cross-layer Te_SeV_Se complex in suspended monolayer 2H-WSe2 by r²SCAN+rVV10 => favored charge state with the Fermi energy at the gap centre 0.00 e
vacant O site near the boundary between non-crystalline Y2O3 and non-crystalline SiO2, at a depth of 3.0 Å in amorphous SiO2 from interface 1, 2-fold coordinated by Si by HSE06 hybrid DFT (remark: one site in one model; a metastable level; this method missed its lab check) => (+1/0) charge transition level above the a-Y2O3 VBM 0.56 eV, E_CBM(a-Y2O3) − ε(+1/0) 4.59 eV, (+1/0) charge transition level above the a-SiO2 VBM 1.98 eV, E_CBM(a-SiO2) − ε(+1/0) 5.49 eV
Si(111), with one OH on each top Si atom, Zr atom (in Cl3Zr; bonded to 3 Cl, and to 3 O of the surface) of reacted ZrCl4 (split into Cl3Zr (on O) and Cl (with no bond to the surface)), coverage 0.87 per nm² by r²SCAN ΔSCF on r²SCAN+rVV10 geometries (remark: its lab check passed, but had no case like this; an idealized termination; its calibration, in a metal, may not carry over; other products may be lower; less sure, as electrons probably drifted into a level that the hole pulls down; less sure for a transition metal in a compound) => EB(Zr 3d5/2) (adsorbate-free surface E_vac = 0, calibrated to one experimental line) 186.99 eV
interstitial H near the interface of nitrided SiO2 on 4H-SiC(11-20), 2.3 Å into the amorphous SiO2 from interface 1, bonded to 1 N at charge +1, bonded to 1 Si at charge -1, Fermi level at the VBM of 4H-SiC, against H2 molecules by r2SCAN meta-GGA (remark: one site in one model; not checked against measurements) => defect formation energy in charge state 0 2.47 eV
Si diffusion along the Σ7 (21-30)[0001] symmetric tilt grain boundary in hcp Ru by r2SCAN meta-GGA (remark: this method missed its lab check; may depend on the cell's width) => change in diffusion activation energy from bulk to boundary (direction of lowest activation energy) -2.40 eV, minimum Qgb plus segregation energy, relative to lattice diffusion -3.77 eV
WC in P-6m2, Ti on W's site by r2SCAN meta-GGA (remark: not checked against measurements; may not be converged with the cell's size) => heat of solution of titanium (references: bulk Ti and bulk W) 0.11 eV
ordered Hf0.5Zr0.5O2 in Pc, no. 7, Rh_Hf defect, polar orthorhombic phase, Hf and Zr in alternate (001) planes, charge 0, spin 1/2, about C1 symmetry, nucleus: Zr with 7 O at 2.08 to 2.30 Å, 3.65 Å from the atom with the most spin by DD-PBE0 on HSE06 geometries (remark: not checked against measurements) => e²qQ/h (⁹¹Zr) 26.4 MHz
α-cristobalite SiO2(101) with 4.9 single silanols per nm², reaction O-InMe2* + glycol → O-InMe(OCH2CH2OH)* + CH4 (co-reactant's ligand exchange; following O-H* + InMe3 → O-InMe2* + CH4; the grafted In is bonded to one O and one OH of the surface), 1.63 nm² cell by RPBE//r²SCAN+rVV10 (remark: not checked against measurements) => E_rxn (non-interacting reactants to non-interacting products) -0.72 eV, E_rxn at the preferred site among those considered (non-interacting reactants to non-interacting products) -1.02 eV, energy change on going from infinitely separated reactants to surface-bound products, before any desorb -0.55 eV, desorption energy of the gas-phase product -0.18 eV
an O vacancy near the interface of Al2SiO5 on GaN(0001), 0.8 Å into the amorphous Al2SiO5 from interface 1, the Ga face, (0001), of GaN against Al2SiO5, total charge +2, reaction: H in the O vacancy + H on a nearby anion → the vacancy + H2 by HSE06 + transition-state theory with a kT/h prefactor (remark: one path at one site in one model; not checked against measurements) => log10 kr (s⁻¹, ZPE-corrected, T = 125 °C) 8.6, log10 kr (s⁻¹, ZPE-corrected, T = 400 °C) 10.6
bilayer of H-MoSTe (S-Mo-Te from the bottom) in AbA BaB stacking, anion positions in capital letters, lowest atomic plane first by optB86b-vdW (remark: not checked against measurements; rough, as the gap is nearly or fully closed) => Ev vs. top-surface vacuum level -3.486 eV, energy of the conduction band bottom with the top-side vacuum level set to zero -3.479 eV
the aqueous cleavage of the Si-Cl bond of SiH(SiH3)2-Cl (a cluster model of silicon after a halogen's etch) by HF2⁻, 3 further explicit waters, etchant at 1 mol/L, associative path by r²SCAN-D4/SMD//B3LYP-D4 (remark: this method missed its lab check; rough, as its top isn't a saddle) => effective activation Gibbs energy at 25 °C (maximum rise above the lowest preceding minimum, reactants included) 26.9 kJ mol⁻¹, log10 of the per-bond transition state theory rate in s⁻¹ at 25 °C in 1 M etchant 8.1
β-gallium(III) oxide, S_O defect, O site type: 3 × Ga at mean 1.91 Å, spin polarization 0 μB at q = +4 and 1 μB at q = +3, metastable minimum used for q = +4 by DD-r²SCAN (remark: it has rearranged away from the named sites; the same atoms are lower as another defect; one charge is never the lowest (negative U)) => charge-state transition level (+4/+3) referenced to the VBM 2.42 eV, charge-state transition level (+4/+3) under the CBM 3.12 eV